Computed values

According to DFT (r2SCAN), Sc4Au5In intermetallic (space group P4/mmm, tetragonal) has a total DOS at the Fermi energy calculated with SOC of 0.51 per eV per atom. According to DFT (r2SCAN), ZrTaMnRu intermetallic (space group P4mm, tetragonal) has an average atomic basin volume of zirconium from Bader analysis of 13.3 Å3, an average atomic basin volume of tantalum from Bader analysis of 14.5 Å3, an average atomic basin volume of manganese from Bader analysis of 15.5 Å3 and an average atomic basin volume of ruthenium from Bader analysis of 19.8 Å3. At the DFT (r2SCAN) level, Sc6Ge2Se3S (space group C2/m) shows a C44 of 79.4 GPa, a C55 of 51.5 GPa, a C66 of 47.5 GPa, a C15 of 14.8 GPa, a C25 of -7.6 GPa and a C35 of -6.8 GPa. According to DFT (r2SCAN), lanthanum nickel platinum nitride (La2NiPtN) (space group P4/mmm, tetragonal) has a calculated E_gap of 0.00 eV. At the DFT (r2SCAN) level, Zn3Ga4Al2 intermetallic (space group P3m1, trigonal) shows a heat of formation of 0.13 eV atom⁻¹. At the DFT (r2SCAN) level, Rh5Sc2B2P (space group P4/mbm, tetragonal) shows an average interband dielectric loss factor ε″ over the 800–2500 nm band of 26. According to DFT (r2SCAN), Zr2Nb2Ru intermetallic (space group I4/mmm, tetragonal) has a colour parameter L* of 81, a color coordinate a* of -1, a CIE b* of 2 and a CIELAB chroma C* of 2. According to r2SCAN+rVV10, MoWTeSeS2 (space group P3m1, trigonal) has an average atomic basin volume of tungsten from Bader analysis of 14.5 Å3, an average atomic basin volume of molybdenum from Bader analysis of 13.4 Å3, an average atomic basin volume of tellurium from Bader analysis of 26.7 Å3, an average atomic basin volume of selenium from Bader analysis of 23.9 Å3 and an average atomic basin volume of sulfur from Bader analysis of 22.0 Å3. According to DFT (r2SCAN), Y2ScHfAs4 (space group P2/m) (remark: metallic, and in good metals electrons carry most of the heat) has a Pugh's ductility index (B/G) of 1.47, a longitudinal sound velocity v_L of 5.30 km/s, a shear sound velocity of 3.17 km/s, a mean sound speed of 3.51 km/s, a Debye characteristic temperature of 372 K and a κ_min of 0.82 W/(m K). According to DFT (r2SCAN), Sr2PdZn4Ga3 (space group P-4m2) has a σ_abs/V for a small spherical nanoparticle in water at λ = 400–700 nm of 21 μm²/μm³ and a σ_abs/V for a small spherical nanoparticle in water at λ = 700–1350 nm of 5.1 μm²/μm³. At the r2SCAN+U level, calcium actinium neptunium oxide (CaAc2NpO6) (space group P21/c, monoclinic) shows a heat of formation of -3.60 eV atom⁻¹. At the hybrid DFT (HSE06) level, CdS6I2 (space group C2/m, monoclinic) shows a calculated minimum vertical gap between the valence and conduction bands of 2.80 eV, a calculated band-gap energy (incl. SOC) of 2.72 eV and a calculated SOC-corrected minimum direct gap of 2.78 eV.